Calculations on the (100) surface of YMn2Si2 (space group I4/mmm) (3.8 Å film) with TM yield a density of states within about 0.2 eV of the Fermi level of 0.734 states/eV per atom and a largest spin moment on one atom of 2.775 μB.
Calculations on CoNiIn12 (space group No. 139) with MACE-MPA-0 (machine-learned potential) yield a highest zone-centre vibration of the computed cell of 167.5 cm⁻¹ and an energy of mixing from NiIn6 and CoIn6 in the P4/mmm structure of -1.020 meV/atom.
Calculations on the (100) YZnNiGe2 surface (space group No. 119) (thickness t = 6.0 Å) with DFT-LDA yield a work function of 4.29 eV.
Calculations on the (111) surface of K2VBr6 (space group Fm-3m) (11.7 Å film) with r2SCAN meta-GGA yield a largest spin moment on one atom of 1.166 μB.
Calculations on the (010) Cd2P3I surface (space group No. 15) (thickness t = 9.3 Å) with BEEF-vdW yield an ionization energy of 4.72 eV.
With GGA-PBEsol, we obtain for Cd2HgSeTe2 (space group No. 36) a bulk modulus of 44 GPa.
Calculations on Pb2SSe (space group No. 31) with r2SCAN meta-GGA (remark: doubtful) yield a hole mass (harmonic mean over directions) of 0.155 m_e.
With r²SCAN+SOC, we obtain for a neutral In-on-Y antisite (13-fold site) in Y6RuIn2 (space group P-62m) (54-atom cell) a density of states within about 0.4 eV of the Fermi level of 1.000 states/eV per atom.
With HSE06 hybrid DFT, we obtain for indium on the aluminum site in a sheet of MgAl2Se4 (substituted fraction x = 1/8) an ionization energy of 5.57 eV.
Calculations on vanadium on the niobium site in Sr3Nb2O7 (space group No. 139) (substituted fraction x = 1/4) with GGA-PBEsol yield a density of states within about 0.4 eV of the Fermi level of 0.238 states/eV per atom, a spin polarisation near the Fermi level of 6.06 %, a net spin moment of the cell of 1.83 μB and a largest spin moment on one atom of 1.272 μB.
Calculations on the (110) Hf5ZrCo4 surface (space group No. 123) (thickness t = 4.4 Å) with GGA-PBEsol yield a net magnetic moment of 0.00 μB/atom.
Calculations on the (001) Ir5Rh4 surface (space group No. 71) (thickness t = 5.7 Å) with r2SCAN meta-GGA yield a work function of 5.26 eV.
Calculations on B6As5Sb (space group No. 6) with HSE06 hybrid DFT yield a calculated widest gap near the Fermi level of 1.506 eV and a calculated gap between filled and empty levels of 1.506 eV.
Calculations on CuIn2PSe2 (space group I-4m2) with HSE06 hybrid DFT yield a calculated band gap of 0.80 eV.
Calculations on arsenic on the sulfur site (site 4 of 5) in MgZn5S5Se (space group No. 160) (substituted fraction x = 1/20) with HSE06 hybrid DFT yield a calculated widest gap near the Fermi level of 1.940 eV, a calculated gap between filled and empty levels of 0.000 eV, a net spin moment of the cell of 1 μB and a largest spin moment on one atom of 0.359 μB.
Calculations on zinc on the platinum site in Pt2Cu3 (space group No. 12) (substituted fraction x = 1/12) with HSE06 hybrid DFT (remark: doubtful: it includes the strain energy of another functional's geometry) yield a substitution energy of -0.65 eV.